r²SCAN gives monoclinic WNbGeSi3 [Cm] a D(E) averaged from about 0.2 eV below to about 0.2 eV above EF of 0.243 states/eV per atom, an unscreened plasma energy averaged over polarisation directions of 4.187 eV and a ρ0λ averaged over transport directions of 18.38 10⁻¹⁶ Ω m². PBEsol+D3(BJ) gives orthorhombic CdSn3O4 [Amm2] (-1% biaxial strain in the (001) plane) a D(E) averaged from about 0.2 eV below to about 0.2 eV above EF of 0.098 states/eV per atom. PBEsol gives tetragonal Mg3Pt2In [P4/mmm] a D(E) averaged from about 0.2 eV below to about 0.2 eV above EF of 0.266 states/eV per atom, a Voigt–Reuss–Hill shear modulus of 39.01 GPa, an isotropic Young's modulus in the Voigt–Reuss–Hill (VRH) scheme of 100.7 GPa, an elastic stiffness constant C11 of 179.4 GPa, an elastic stiffness constant C12 of 30.75 GPa and an elastic stiffness constant C13 of 50.68 GPa. WC predicts that hexagonal Sc3ZnAl3Ge2 [P-62m] has a D(E) averaged from about 0.2 eV below to about 0.2 eV above EF of 0.507 states/eV per atom. LDA gives tetragonal Ti2NiGa [P4/mmm] (on the lattice of Sc2NiGa) a D(E) averaged from about 0.2 eV below to about 0.2 eV above EF of 1.488 states/eV per atom, an average Fermi velocity of 1.594 10⁵ m/s and a largest local spin magnetic moment μ_spin of 0.000 Bohr magnetons. LDA predicts that VFe3 [Pm-3m] (remark: doubtful) has a D(E) averaged from about 0.2 eV below to about 0.2 eV above EF of 1.292 states/eV per atom, an average Fermi velocity of 2.820 10⁵ m/s, a near-EF spin polarization of -23.48 % and a largest local spin magnetic moment μ_spin of 1.467 Bohr magnetons. r²SCAN gives tetragonal TiTaCo2Ge2 [P4mm] (on the lattice of TiTaV2Ge2) a D(E) averaged from about 0.2 eV below to about 0.2 eV above EF of 0.620 states/eV per atom, a near-EF spin polarization of -36.08 % and a largest local spin magnetic moment μ_spin of 1.781 Bohr magnetons. PBEsol predicts that rhombohedral Zr2CO [R3m] has a D(E) averaged from about 0.2 eV below to about 0.2 eV above EF of 0.165 states/eV per atom, an average Fermi velocity of 4.249 10⁵ m/s, a Voigt–Reuss–Hill shear modulus of 120.4 GPa, an isotropic Young's modulus in the Voigt–Reuss–Hill (VRH) scheme of 303.6 GPa, an elastic stiffness constant C11 of 406.8 GPa and an elastic stiffness constant C12 of 100.6 GPa. optB88-vdW predicts that tetragonal BaPdPbSi2 [I4mm] (on the lattice of BaPdGeSi2) has a D(E) averaged from about 0.2 eV below to about 0.2 eV above EF of 0.340 states/eV per atom. PBEsol gives tetragonal Ta5Rh [P4/mmm] a D(E) averaged from about 0.2 eV below to about 0.2 eV above EF of 0.793 states/eV per atom, a Voigt–Reuss–Hill shear modulus of 66.49 GPa, an isotropic Young's modulus in the Voigt–Reuss–Hill (VRH) scheme of 181.6 GPa, an elastic stiffness constant C11 of 290.6 GPa, an elastic stiffness constant C12 of 214.2 GPa and an elastic stiffness constant C13 of 178.0 GPa. LDA predicts that hexagonal TaAs2 (tantalum diarsenide) [P6_422] (remark: doubtful) has a D(E) averaged from about 0.2 eV below to about 0.2 eV above EF of 0.491 states/eV per atom. vdW-DF-cx predicts that tetragonal Hf4PdCu [P4/mmm] has a D(E) averaged from about 0.2 eV below to about 0.2 eV above EF of 0.572 states/eV per atom. LDA predicts that Ba2TiSnSe6 [Fm-3m] (remark: doubtful) has a D(E) averaged from about 0.2 eV below to about 0.2 eV above EF of 0.383 states/eV per atom. PBEsol predicts that cubic zirconium monoxide has a D(E) averaged from about 0.2 eV below to about 0.2 eV above EF of 0.446 states/eV per atom and an average Fermi velocity of 7.965 10⁵ m/s. AM05 gives RhSn2 [I4/mcm] a D(E) averaged from about 0.2 eV below to about 0.2 eV above EF of 0.398 states/eV per atom. PBEsol predicts that NbRh5 [Cmmm] (+2.4% biaxial strain in the (001) plane, other dimensions held) has a D(E) averaged from about 0.2 eV below to about 0.2 eV above EF of 0.893 states/eV per atom, an E(ε) − E(0) of 30.27 meV atom⁻¹ and an average in-plane stress (tensile positive) of 13.42 GPa. PBEsol gives orthorhombic Mo2Ru3Al [Cmmm] a D(E) averaged from about 0.2 eV below to about 0.2 eV above EF of 0.829 states/eV per atom, an unscreened plasma energy averaged over polarisation directions of 5.232 eV and a ρ0λ averaged over transport directions of 8.027 10⁻¹⁶ Ω m². HSE06+D3(BJ) predicts that trigonal Pt3SeS3Te2 [P3m1] (+2.4% biaxial strain in the (0001) plane, other dimensions held) has a D(E) averaged from about 0.2 eV below to about 0.2 eV above EF of 0.297 states/eV per atom, an E(ε) − E(0) of 19.27 meV atom⁻¹ and an average in-plane stress (tensile positive) of 6.446 GPa. PBEsol+SOC predicts that trigonal CoPdNi4 [P3m1] (+2.4% uniaxial strain along [11-20]) has a D(E) averaged from about 0.2 eV below to about 0.2 eV above EF of 1.450 states/eV per atom, a largest local spin magnetic moment μ_spin of 1.741 Bohr magnetons and a magnitude of the largest atomic orbital magnetic moment of 0.077 Bohr magnetons. HSE06 gives orthorhombic Sc3ZrN4 [Cmmm] (on the lattice of Sc3TiN4) a D(E) averaged from about 0.2 eV below to about 0.2 eV above EF of 0.112 states/eV per atom. r²SCAN+SOC predicts that rhombohedral InCu2Sn4 [R-3m] has a D(E) averaged from about 0.2 eV below to about 0.2 eV above EF of 0.350 states/eV per atom. HSE06 predicts that tetragonal HfTiZn2 [P4mm] has a D(E) averaged from about 0.2 eV below to about 0.2 eV above EF of 0.502 states/eV per atom and an average Fermi velocity of 4.478 10⁵ m/s. optPBE-vdW predicts that TaMoRu4Pt2 [I4/mmm] has a D(E) averaged from about 0.2 eV below to about 0.2 eV above EF of 0.638 states/eV per atom, a Voigt–Reuss–Hill shear modulus of 168.9 GPa, an isotropic Young's modulus in the Voigt–Reuss–Hill (VRH) scheme of 422.1 GPa, an elastic stiffness constant C11 of 516.5 GPa, an elastic stiffness constant C12 of 115.8 GPa and an elastic stiffness constant C13 of 210.3 GPa. r²SCAN+rVV10 predicts that tetragonal PdNiGe [P4/nmm] (+0.75% biaxial strain in the (110) plane) has a D(E) averaged from about 0.2 eV below to about 0.2 eV above EF of 0.165 states/eV per atom.